First-principles data

When As_V in tetragonal zircon bismuth orthovanadate (1-in-6 replacement) is calculated with DFT (PBEsol), the substitution energy is 3.89 eV.